PBEsol ΔSCF on r2SCAN+rVV10 geometries gives an O atom (bonded to Ru, and to Hf of the surface) of intact adsorbed RuO4 on aminated monoclinic HfO2(001), with 3.8 bridging NH2 and 3.8 bridging OH per nm² (coverage 0.95 per nm²) (remark: its lab check passed, but had no case like this; the surface is metastable, as it has a lower form; less sure, as electrons probably drifted into a level that the hole pulls down) an O 1s core-level binding energy (CLBE, from the surface's pre-adsorption vacuum level, aligned to one measured peak) of 536.69 eV and an O 1s CLS relative to the substrate component of 1.88 eV.
r2SCAN ΔSCF on r2SCAN+rVV10 geometries gives an O atom (in C4H10GaO3; bonded to 2 O) of the adsorbed product of the step O-GaEt2* + O3 → O-GaEt(OOOEt)* (earlier: GaEt3 binds at O-H and loses Et as C2H6) on low-cristobalite SiO2 (101) facet terminated by single silanols at 4.9/nm² (coverage 0.61 × 10¹⁴ cm⁻²) (remark: its lab check passed, but had no case like this; the product may have lower forms; less sure, as electrons probably drifted into a level that the hole pulls down) an O 1s core-level binding energy (CLBE, from the surface's pre-adsorption vacuum level, aligned to one measured peak) of 539.90 eV, an O 1s CLS relative to the substrate component of 1.93 eV and a final-state contribution to the O 1s core-level shift relative to the substrate peak of -0.48 eV.
PBEsol ΔSCF on r2SCAN+rVV10 geometries gives a surface O atom (bonded to H and Al, and to Al of the adsorbate; donating an H bond to O; 0.2 Å above the adsorbate-free surface's top heavy atom) beside the adsorbed product of the step O-AlMe2* + H2O2 → O-AlMe(OMe)* + H2O (earlier: AlMe3 monomer binds at O-H and loses Me as CH4) on hydroxylated α-Al2O3(0001) surface with 15.3 bridging OH groups per nm² (coverage 0.73 × 10¹⁴ cm⁻²) (remark: its lab check passed, but had no case like this; the product may have lower forms) an O 1s core-level binding energy (CLBE, from the surface's pre-adsorption vacuum level, aligned to one measured peak) of 536.17 eV and an O 1s CLS relative to the substrate component of 1.83 eV.
HSE06 ΔSCF on r2SCAN+rVV10 geometries predicts that a surface O atom (bonded to H and Ti, and to Ti of the adsorbate; donating an H bond to O; 0.3 Å above the adsorbate-free surface's top heavy atom) beside the adsorbed product of the step O-Ti(OtBu)3* + H2O → O-Ti(OH)(OtBu)2* + tBuOH (earlier: Ti(OtBu)4 binds at O-H and loses OtBu as tBuOH) on hydroxylated anatase TiO2(001) surface (4.7 terminal OH/nm²) (coverage 0.78 × 10¹⁴ cm⁻²) (remark: its lab check passed, but had no case like this; the real surface's full reconstruction is left out; the product may have lower forms) has an O 1s core-level binding energy (CLBE, from the surface's pre-adsorption vacuum level, aligned to one measured peak) of 536.99 eV and an O 1s CLS relative to the substrate component of 1.24 eV.
r2SCAN ΔSCF on r2SCAN+rVV10 geometries predicts that a surface O atom (bonded to H and 2 La, and to Al of the adsorbate; 0.2 Å above the adsorbate-free surface's top heavy atom) beside the adsorbed product of the step O-H* + AlCl3 → O-AlCl2* + HCl on hydroxyl-covered hexagonal La2O3(0001) bearing 10.0 OH groups per square nanometer (coverage 0.83 × 10¹⁴ cm⁻²) (remark: its lab check passed, but had no case like this; one of several forms of this termination; the surface is metastable, as it has a lower form; the product may have lower forms; a little less sure, as it converged slowly) has an O 1s core-level binding energy (CLBE, from the surface's pre-adsorption vacuum level, aligned to one measured peak) of 535.83 eV.
HSE06 ΔSCF on r2SCAN+rVV10 geometries predicts that a surface O atom (bonded to H and Zn, and to Si of the adsorbate; donating an H bond to O; 0.6 Å above the adsorbate-free surface's top heavy atom) beside intact adsorbed Si2H6 on hydroxylated wurtzite ZnO(0001), with 5.6 bridging OH per nm² (coverage 0.92 per nm²) (remark: its lab check passed, but had no case like this; the slab has an unscreened polarization field; the slab's own field lowers the top's lines by roughly 0.2 eV against the substrate's; at best metastable, as a reacted form is lower; a bond of the surface opens) has an O 1s core-level binding energy (CLBE, from the surface's pre-adsorption vacuum level, aligned to one measured peak) of 534.68 eV and an O 1s CLS relative to the substrate component of 1.56 eV.